First-principles data

At the BEEF-vdW on rev-vdW-DF2 geometries level, an ordered monolayer of the carboxylic acid C13H10O2 (R-COOH → RCOO* + ½ H2, R = biphenyl-4-yl) on bare TiN(100) (3.2 molecules per nm², 2 per cell) (remark: this kind of calculation missed its lab check; such changes were mostly too negative) shows a change in work function on coating of 0.23 eV.